DFT results

* Pb5SSe4 in I4/m: PBEsol Voigt–Reuss–Hill shear modulus 30.59 GPa, isotropic Young's modulus in the Voigt–Reuss–Hill (VRH) scheme 77.39 GPa, elastic stiffness constant C11 123.0 GPa, elastic stiffness constant C12 28.87 GPa, elastic stiffness constant C13 12.44 GPa